Calculated properties

Crystal  Space group  Theory  Transverse sound velocity v_t of the polycrystalline aggregate [km s⁻¹]  Debye temperature from elastic wave velocities [K]
MgAgInSeS2  No. 8  GGA-PBEsol  1.851  214.0
ZnCd4SeS4  P1  Stillinger-Weber (force field)  2.803  319.5
ordered Li2SiSe0.5S2.5  No. 8  r²SCAN  2.882  351.2
ordered Mg0.2Hg0.8S0.2Te0.2Se0.6  No. 6  PET-MAD-S 1.6 (machine-learned potential)  1.402  152.2
Ag2InGaGeO6  No. 5  MACE-MPA-0 (machine-learned potential)  2.379  327.1
ordered Mg0.75Zn0.125Cd0.125Pt  No. 65  MACE-MPA-0 (machine-learned potential)  2.178  288.2
ordered Ga0.8Al0.2P  No. 160  GGA-PBEsol  3.689  448.0
Hf2ZrFe6Al3  No. 71  MACE-MPA-0 (machine-learned potential)  3.269  450.1